Compound	Case	Theory	Remark	a_iso(¹¹⁹Sn) [MHz]	Anisotropic ¹¹⁹Sn hyperfine coupling constant b (A∥ = a + 2b) [MHz]
rutile SnO2	calcium atom occupying a tin lattice site, charge 0, spin 1, about C2v symmetry, nucleus: Sn with 6 O at 1.99 to 2.08 Å, 4.78 Å from the atom with the most spin, mean of 2 alike	PBEsol on HSE06 geometries	the isotropic part lacks core polarization	18.2	0.17